## Ca2OsInO6 in P21/c, neutral Ca vacancy, 40-atom cell, from the pure elements
r²SCAN results
remark: not the ground state; doubtful
formation energy: 7.07 eV

## K2TaNbO6 in Imm2, neutral O vacancy (site 2 of 3), 30-atom cell, from the pure elements
GGA-PBEsol results
formation energy: 5.71 eV

## In7AlAs8 in I-4m2, No. 119, neutral Va_In center (site 1 of 3), 32-atom cell, from the pure elements
PBEsol+D3 results
remark: doubtful: it includes the strain energy of another functional's geometry
formation energy: 3.44 eV

## Ta2SnSe4 in Cm, No. 8, neutral Va_Se center (3-fold site), 35-atom cell, from the pure elements
GGA-PBEsol results
formation energy: 2.52 eV

## Sr2Pd4As3 in C2, No. 5, neutral Va_As center (4-fold site), 36-atom cell, from the pure elements
r²SCAN results
formation energy: 3.04 eV

## Ta5NbW3Ru3 in Pm, No. 6, neutral Va_Ru center (site 1 of 3), 24-atom cell, from the pure elements
PET-MAD-S 1.6 (machine-learned potential) results
formation energy: 2.97 eV

## YRhNiB2C in I-4m2, No. 119, neutral Rh_Ni center, 30-atom cell, from the pure elements
vdW-DF2 results
remark: doubtful: it includes the strain energy of another functional's geometry
formation energy: 0.50 eV

## In2GaSe3 in C2/m, No. 12, neutral Ga_In center (next to 1 In and 3 Se), 36-atom cell, from the pure elements
HSE06+D3(BJ) results
remark: doubtful: it includes the strain energy of another functional's geometry
formation energy: 0.01 eV